## Co–Pb pair (neutral atoms, isolated), lowest electronic state found, head-on collision, by centre-of-mass energy
scalar-relativistic CCSD(T) results
remark: not checked against measurements; lacks spin-orbit coupling, which matters here; less sure, as one determinant describes the pair poorly
minimum interatomic separation R$_{min}$ in a collision at 1 eV: 1.957 Å
minimum interatomic separation R$_{min}$ in a collision at 3 eV: 1.849 Å
minimum interatomic separation R$_{min}$ in a collision at 10 eV: 1.653 Å

## Rb–La pair (neutral atoms, isolated), lowest electronic state found, head-on collision, by centre-of-mass energy
scalar-relativistic r2SCAN results
remark: not checked against measurements
minimum interatomic separation R$_{min}$ in a collision at 300 eV: 0.965 Å
minimum interatomic separation R$_{min}$ in a collision at 1000 eV: 0.699 Å
minimum interatomic separation R$_{min}$ in a collision at 3000 eV: 0.4951 Å

## Cl–Fe pair (neutral atoms, isolated), lowest electronic state found, head-on collision, by centre-of-mass energy
scalar-relativistic r2SCAN results
remark: not checked against measurements
minimum interatomic separation R$_{min}$ in a collision at 1000 eV: 0.475 Å
minimum interatomic separation R$_{min}$ in a collision at 3000 eV: 0.3183 Å

## K–Rh pair (neutral atoms, isolated), lowest electronic state found, head-on collision, by centre-of-mass energy
scalar-relativistic ωB97M-V results
remark: not checked against measurements
minimum interatomic separation R$_{min}$ in a collision at 1000 eV: 0.575 Å
minimum interatomic separation R$_{min}$ in a collision at 3000 eV: 0.3928 Å

## He–Rh pair (neutral atoms, isolated), lowest electronic state found, head-on collision, by centre-of-mass energy
scalar-relativistic PBE0 results
remark: not checked against measurements
minimum interatomic separation R$_{min}$ in a collision at 1 eV: 1.508 Å
minimum interatomic separation R$_{min}$ in a collision at 3 eV: 1.296 Å
minimum interatomic separation R$_{min}$ in a collision at 10 eV: 1.068 Å
minimum interatomic separation R$_{min}$ in a collision at 30 eV: 0.853 Å
minimum interatomic separation R$_{min}$ in a collision at 100 eV: 0.622 Å
minimum interatomic separation R$_{min}$ in a collision at 300 eV: 0.4404 Å

## Fe–Sb pair (neutral atoms, isolated), lowest electronic state found, head-on collision, by centre-of-mass energy
scalar-relativistic MP2 results
remark: not checked against measurements; less sure, as one determinant describes the pair poorly
minimum interatomic separation R$_{min}$ in a collision at 30 eV: 1.375 Å
minimum interatomic separation R$_{min}$ in a collision at 100 eV: 1.108 Å

## an isolated pair of neutral N and Cl atoms, lowest electronic state found, head-on collision, by centre-of-mass energy
scalar-relativistic PBE0 results
remark: not checked against measurements
minimum interatomic separation R$_{min}$ in a collision at 1000 eV: 0.3228 Å
minimum interatomic separation R$_{min}$ in a collision at 3000 eV: 0.1928 Å

## an isolated pair of neutral O and Y atoms, lowest electronic state found, head-on collision, by centre-of-mass energy
scalar-relativistic CCSD(T) results
remark: not checked against measurements
minimum interatomic separation R$_{min}$ in a collision at 1000 eV: 0.4304 Å

## Fe–Cd pair (neutral atoms, isolated), lowest electronic state found, head-on collision, by centre-of-mass energy
scalar-relativistic r2SCAN results
remark: not checked against measurements
minimum interatomic separation R$_{min}$ in a collision at 1000 eV: 0.608 Å
minimum interatomic separation R$_{min}$ in a collision at 3000 eV: 0.4332 Å

## an isolated pair of neutral Ni and Rh atoms, lowest electronic state found, head-on collision, by centre-of-mass energy
scalar-relativistic PBE0 results
remark: not checked against measurements
minimum interatomic separation R$_{min}$ in a collision at 1000 eV: 0.605 Å
minimum interatomic separation R$_{min}$ in a collision at 3000 eV: 0.4321 Å

## Be–Nb pair (neutral atoms, isolated), lowest electronic state found, head-on collision, by centre-of-mass energy
scalar-relativistic Hartree-Fock results
remark: not checked against measurements
minimum interatomic separation R$_{min}$ in a collision at 1 eV: 1.903 Å
minimum interatomic separation R$_{min}$ in a collision at 3 eV: 1.672 Å
minimum interatomic separation R$_{min}$ in a collision at 10 eV: 1.344 Å
minimum interatomic separation R$_{min}$ in a collision at 30 eV: 1.039 Å
minimum interatomic separation R$_{min}$ in a collision at 100 eV: 0.773 Å
minimum interatomic separation R$_{min}$ in a collision at 300 eV: 0.546 Å

## Co–Hg pair (neutral atoms, isolated), lowest electronic state found, head-on collision, by centre-of-mass energy
scalar-relativistic MP2 results
remark: not checked against measurements
minimum interatomic separation R$_{min}$ in a collision at 1 eV: 2.093 Å
minimum interatomic separation R$_{min}$ in a collision at 3 eV: 1.915 Å

## an isolated pair of neutral Ru and La atoms, lowest electronic state found, head-on collision, by centre-of-mass energy
scalar-relativistic MP2 results
remark: not checked against measurements; less sure, as one determinant describes the pair poorly; far from CCSD(T), as second order isn't enough
minimum interatomic separation R$_{min}$ in a collision at 1 eV: 1.652 Å
minimum interatomic separation R$_{min}$ in a collision at 3 eV: 1.618 Å

## Ni–Hf pair (neutral atoms, isolated), lowest electronic state found, head-on collision, by centre-of-mass energy
scalar-relativistic ωB97M-V results
remark: not checked against measurements
minimum interatomic separation R$_{min}$ in a collision at 300 eV: 0.845 Å
minimum interatomic separation R$_{min}$ in a collision at 1000 eV: 0.641 Å
minimum interatomic separation R$_{min}$ in a collision at 3000 eV: 0.4671 Å

## Ga–Au pair (neutral atoms, isolated), lowest electronic state found, head-on collision, by centre-of-mass energy
scalar-relativistic PBE0 results
remark: not checked against measurements
minimum interatomic separation R$_{min}$ in a collision at 1000 eV: 0.672 Å
minimum interatomic separation R$_{min}$ in a collision at 3000 eV: 0.4968 Å

## S–Ir pair (neutral atoms, isolated), lowest electronic state found, head-on collision, by centre-of-mass energy
scalar-relativistic r2SCAN results
remark: not checked against measurements
minimum interatomic separation R$_{min}$ in a collision at 300 eV: 0.823 Å
minimum interatomic separation R$_{min}$ in a collision at 1000 eV: 0.590 Å
minimum interatomic separation R$_{min}$ in a collision at 3000 eV: 0.4158 Å

## Na–Ta pair (neutral atoms, isolated), lowest electronic state found, head-on collision, by centre-of-mass energy
scalar-relativistic LDA results
remark: not checked against measurements; lacks spin-orbit coupling, which matters here
minimum interatomic separation R$_{min}$ in a collision at 1 eV: 2.047 Å
minimum interatomic separation R$_{min}$ in a collision at 3 eV: 1.827 Å
minimum interatomic separation R$_{min}$ in a collision at 10 eV: 1.524 Å
minimum interatomic separation R$_{min}$ in a collision at 30 eV: 1.263 Å
minimum interatomic separation R$_{min}$ in a collision at 100 eV: 0.974 Å

## O–W pair (neutral atoms, isolated), lowest electronic state found, head-on collision, by centre-of-mass energy
scalar-relativistic LDA results
remark: not checked against measurements
minimum interatomic separation R$_{min}$ in a collision at 300 eV: 0.673 Å
minimum interatomic separation R$_{min}$ in a collision at 1000 eV: 0.4764 Å
minimum interatomic separation R$_{min}$ in a collision at 3000 eV: 0.3245 Å

## Co–Cd pair (neutral atoms, isolated), lowest electronic state found, head-on collision, by centre-of-mass energy
scalar-relativistic PBE0 results
remark: not checked against measurements
minimum interatomic separation R$_{min}$ in a collision at 1000 eV: 0.610 Å
minimum interatomic separation R$_{min}$ in a collision at 3000 eV: 0.4375 Å

## O–Re pair (neutral atoms, isolated), lowest electronic state found, head-on collision, by centre-of-mass energy
scalar-relativistic LDA results
remark: not checked against measurements; lacks spin-orbit coupling, which matters here
minimum interatomic separation R$_{min}$ in a collision at 1 eV: 1.269 Å
minimum interatomic separation R$_{min}$ in a collision at 3 eV: 1.242 Å
minimum interatomic separation R$_{min}$ in a collision at 10 eV: 1.169 Å
minimum interatomic separation R$_{min}$ in a collision at 30 eV: 1.047 Å
minimum interatomic separation R$_{min}$ in a collision at 100 eV: 0.859 Å

## Kr–I pair (neutral atoms, isolated), lowest electronic state found, head-on collision, by centre-of-mass energy
scalar-relativistic LDA results
remark: not checked against measurements
minimum interatomic separation R$_{min}$ in a collision at 1 eV: 2.451 Å
minimum interatomic separation R$_{min}$ in a collision at 3 eV: 2.212 Å
minimum interatomic separation R$_{min}$ in a collision at 10 eV: 1.891 Å
minimum interatomic separation R$_{min}$ in a collision at 30 eV: 1.571 Å
minimum interatomic separation R$_{min}$ in a collision at 100 eV: 1.236 Å
minimum interatomic separation R$_{min}$ in a collision at 300 eV: 0.948 Å

## an isolated pair of neutral Fe and Co atoms, lowest electronic state found, head-on collision, by centre-of-mass energy
scalar-relativistic Hartree-Fock results
remark: not checked against measurements
minimum interatomic separation R$_{min}$ in a collision at 3 eV: 1.974 Å
minimum interatomic separation R$_{min}$ in a collision at 10 eV: 1.549 Å
minimum interatomic separation R$_{min}$ in a collision at 30 eV: 1.226 Å
minimum interatomic separation R$_{min}$ in a collision at 100 eV: 0.923 Å
minimum interatomic separation R$_{min}$ in a collision at 300 eV: 0.710 Å
minimum interatomic separation R$_{min}$ in a collision at 1000 eV: 0.518 Å

## Ni–As pair (neutral atoms, isolated), lowest electronic state found, head-on collision, by centre-of-mass energy
scalar-relativistic r2SCAN results
remark: not checked against measurements
minimum interatomic separation R$_{min}$ in a collision at 1 eV: 1.648 Å
minimum interatomic separation R$_{min}$ in a collision at 3 eV: 1.570 Å
minimum interatomic separation R$_{min}$ in a collision at 10 eV: 1.419 Å
minimum interatomic separation R$_{min}$ in a collision at 30 eV: 1.223 Å
minimum interatomic separation R$_{min}$ in a collision at 100 eV: 0.992 Å
minimum interatomic separation R$_{min}$ in a collision at 300 eV: 0.785 Å

## Si–Cd pair (neutral atoms, isolated), lowest electronic state found, head-on collision, by centre-of-mass energy
scalar-relativistic CCSD(T) results
remark: not checked against measurements
minimum interatomic separation R$_{min}$ in a collision at 1 eV: 1.996 Å
minimum interatomic separation R$_{min}$ in a collision at 3 eV: 1.827 Å
minimum interatomic separation R$_{min}$ in a collision at 10 eV: 1.566 Å
minimum interatomic separation R$_{min}$ in a collision at 30 eV: 1.294 Å
minimum interatomic separation R$_{min}$ in a collision at 100 eV: 1.016 Å
minimum interatomic separation R$_{min}$ in a collision at 300 eV: 0.787 Å

## an isolated pair of neutral Al and In atoms, lowest electronic state found, head-on collision, by centre-of-mass energy
scalar-relativistic r2SCAN results
remark: not checked against measurements
minimum interatomic separation R$_{min}$ in a collision at 1000 eV: 0.532 Å
minimum interatomic separation R$_{min}$ in a collision at 3000 eV: 0.3599 Å

## an isolated pair of neutral O and Ir atoms, lowest electronic state found, head-on collision, by centre-of-mass energy
scalar-relativistic ωB97M-V results
remark: not checked against measurements; lacks spin-orbit coupling, which matters here
minimum interatomic separation R$_{min}$ in a collision at 1 eV: 1.335 Å
minimum interatomic separation R$_{min}$ in a collision at 3 eV: 1.298 Å
minimum interatomic separation R$_{min}$ in a collision at 10 eV: 1.207 Å
minimum interatomic separation R$_{min}$ in a collision at 30 eV: 1.069 Å
minimum interatomic separation R$_{min}$ in a collision at 100 eV: 0.871 Å

## C–Rb pair (neutral atoms, isolated), lowest electronic state found, head-on collision, by centre-of-mass energy
scalar-relativistic r2SCAN results
remark: not checked against measurements
minimum interatomic separation R$_{min}$ in a collision at 1000 eV: 0.3899 Å
minimum interatomic separation R$_{min}$ in a collision at 3000 eV: 0.2417 Å

## an isolated pair of neutral C and Fe atoms, lowest electronic state found, head-on collision, by centre-of-mass energy
scalar-relativistic PBE0 results
remark: not checked against measurements
minimum interatomic separation R$_{min}$ in a collision at 1 eV: 1.190 Å
minimum interatomic separation R$_{min}$ in a collision at 3 eV: 1.139 Å
minimum interatomic separation R$_{min}$ in a collision at 10 eV: 1.028 Å
minimum interatomic separation R$_{min}$ in a collision at 30 eV: 0.877 Å
minimum interatomic separation R$_{min}$ in a collision at 100 eV: 0.691 Å
minimum interatomic separation R$_{min}$ in a collision at 300 eV: 0.520 Å

## Zn–Hg pair (neutral atoms, isolated), lowest electronic state found, head-on collision, by centre-of-mass energy
scalar-relativistic Hartree-Fock results
remark: not checked against measurements
minimum interatomic separation R$_{min}$ in a collision at 1 eV: 2.462 Å
minimum interatomic separation R$_{min}$ in a collision at 3 eV: 2.077 Å
minimum interatomic separation R$_{min}$ in a collision at 10 eV: 1.729 Å
minimum interatomic separation R$_{min}$ in a collision at 30 eV: 1.444 Å
minimum interatomic separation R$_{min}$ in a collision at 100 eV: 1.161 Å
minimum interatomic separation R$_{min}$ in a collision at 300 eV: 0.910 Å

## N–Br pair (neutral atoms, isolated), lowest electronic state found, head-on collision, by centre-of-mass energy
scalar-relativistic CCSD(T) results
remark: not checked against measurements
minimum interatomic separation R$_{min}$ in a collision at 1 eV: 1.408 Å
minimum interatomic separation R$_{min}$ in a collision at 3 eV: 1.341 Å
minimum interatomic separation R$_{min}$ in a collision at 10 eV: 1.209 Å
minimum interatomic separation R$_{min}$ in a collision at 30 eV: 1.042 Å
minimum interatomic separation R$_{min}$ in a collision at 100 eV: 0.825 Å
minimum interatomic separation R$_{min}$ in a collision at 300 eV: 0.604 Å

## an isolated pair of neutral He and In atoms, lowest electronic state found, head-on collision, by centre-of-mass energy
scalar-relativistic r2SCAN results
remark: not checked against measurements
minimum interatomic separation R$_{min}$ in a collision at 1000 eV: 0.2809 Å
minimum interatomic separation R$_{min}$ in a collision at 3000 eV: 0.1587 Å

## an isolated pair of neutral Fe and Os atoms, lowest electronic state found, head-on collision, by centre-of-mass energy
scalar-relativistic LDA results
remark: not checked against measurements; lacks spin-orbit coupling, which matters here
minimum interatomic separation R$_{min}$ in a collision at 1 eV: 1.539 Å
minimum interatomic separation R$_{min}$ in a collision at 3 eV: 1.493 Å
minimum interatomic separation R$_{min}$ in a collision at 10 eV: 1.391 Å
minimum interatomic separation R$_{min}$ in a collision at 30 eV: 1.245 Å
minimum interatomic separation R$_{min}$ in a collision at 100 eV: 1.045 Å